rVV10 predicts that rock-salt tantalum(IV) carbide has a density of states within about 0.2 eV of the Fermi level of 0.328 states/eV per atom, a mean Fermi velocity of 9.303 10⁵ m/s, a shear modulus (Hill average) of 205.3 GPa, a Young's modulus (Hill average) of 504.8 GPa, an elastic constant C11 of 684.6 GPa and an elastic constant C12 of 124.5 GPa. When TaC (Fm-3m) is measured, the shear modulus is 220 GPa (B1, 300 K), the Young's modulus is 560 GPa, the C11 is 595 GPa (B1, single crystal, ultrasonics) and the C12 is 150 GPa (B1, single crystal, neutron data). PBE gives RbCsSiBrI$_{5}$ (Imm2, #44) (ε$_{biax}$ = +2.4% in the (001) plane, all other strains zero) a mean electron effective mass of 0.53 m_e. HSE06@PBE gives Na$_{5}$H$_{7}$Se$_{4}$O$_{18}$ (P-1, #2) ((010) in-plane biaxial strain of +1.2%) a calculated smallest direct gap of 5.656 eV. PET-OMAD-S (machine-learned potential) gives VTa$_{3}$C$_{4}$ (P2$_{1}$/m, #11) ((001) in-plane biaxial strain of -1%) an energy relative to the unstrained cell of 3.215 meV/atom and a mean in-plane stress, positive in tension of -4.976 GPa. GFN1-xTB (tight binding) predicts that ordered Ge$_{0.5}$Si$_{0.5}$C (R3m, #160) has a volume of 11.8 Å³/atom. PBE gives SnIn (R-3m, #166) a formation energy of 0.05 eV/atom. PBEsol predicts that FeAu2Ni (P4/mmm) (remark: not the ground state) has a net magnetic moment of 0.91 μB/atom. PBEsol gives Ag$_{2}$SrSi$_{2}$ (I4/mmm, #139) ((001) in-plane biaxial strain of +2%) a density of states within about 0.2 eV of the Fermi level of 0.314 states/eV per atom and a mean in-plane stress, positive in tension of 2.269 GPa. PET-MAD-S 1.6 (machine-learned potential) predicts that Ga$_{4}$P$_{3}$N (P-43m, #215) has a volume of 17.7 Å³/atom. PBEsol predicts that hcp rhenium (remark: doubtful) has a mean Fermi velocity of 5.126 10⁵ m/s. LDA gives CuCoZr$_{2}$ (Pm, #6) (under uniaxial strain of -1.5% in the [001] direction) a density of states within about 0.2 eV of the Fermi level of 0.878 states/eV per atom and a mean Fermi velocity of 2.318 10⁵ m/s. PBEsol gives ZrSiC$_{2}$ (R3m, #160) (under uniaxial strain of +0.75% in the [0001] direction) (remark: without LO-TO splitting) a highest zone-center phonon frequency of 754 cm-1. MS2 predicts that PbSnSSe (P-6m2) (at 2 GPa) (remark: doubtful: the gap is so narrow that the bands may be crossed or inverted) has a calculated band gap of 0.10 eV. MACE-MPA-0 (machine-learned potential) gives RuNi (P4/mmm) a lowest optical phonon at the zone centre (negative if imaginary) of 157.2 cm⁻¹. GW (G0W0@PBE) predicts that HgCdMgTe$_{3}$ (P3m1, #156) has a calculated smallest direct gap of 0.817 eV. PBEsol predicts that Ge3SiO8 (R-3) (+2.4% biaxial strain in the (0001) plane) (remark: doubtful) has a static dielectric constant of 21.0.